{"compound": "ordered In0.5Ga0.5Te0.25S0.75", "space_group": "R3m", "method": "PBEsol+D3(BJ)", "remark": "doubtful: it includes the strain energy of another functional's geometry", "mixing energy relative to InGaS2 and InGaTe2 in the R3m structure [meV per atom]": 60.42}